Computed values

PBEsol on HSE06 geometries run on baddeleyite-type hafnia, (Ta_Hf + H_i) complex, charge +1, spin 1/2, about C1 symmetry, nucleus: Hf with 7 O at 2.04 to 2.24 Å, 3.37 Å from the atom with the most spin (remark: hardly checked against measurements for such a metal; this charge is never the stable one; the isotropic part lacks core polarization) finished: isotropic component of the ¹⁷⁷Hf hyperfine tensor = 27.4 MHz, ¹⁷⁷Hf dipolar HFC A_dip (A∥ = A_iso + 2A_dip) = -0.53 MHz
r²SCAN on HSE06 geometries run on HfZrO4 (HZO) [Pc], (C_O + Sc_Hf) complex, polar orthorhombic phase, Hf and Zr in alternate (001) planes, charge +2, spin 1/2, on the O site with 1 Hf and 2 Zr at a mean 2.11 Å, about C1 symmetry, nucleus: Hf with 7 O at 2.02 to 2.30 Å and 1 C at 2.66 Å, 2.66 Å from the atom with the most spin (remark: the isotropic part lacks core polarization) finished: isotropic component of the ¹⁷⁷Hf hyperfine tensor = 6.55 MHz, ¹⁷⁷Hf dipolar HFC A_dip (A∥ = A_iso + 2A_dip) = 0.30 MHz
r²SCAN on HSE06 geometries run on HfSiO4 [I41/amd], Al on Si's site next to N on O's site, charge +3, spin 1/2, about C1 symmetry, nucleus: Hf with 8 O at 2.07 to 2.64 Å, 3.44 Å from the atom with the most spin (remark: the isotropic part lacks core polarization) finished: isotropic component of the ¹⁷⁷Hf hyperfine tensor = 5.70 MHz, ¹⁷⁷Hf dipolar HFC A_dip (A∥ = A_iso + 2A_dip) = 1.43 MHz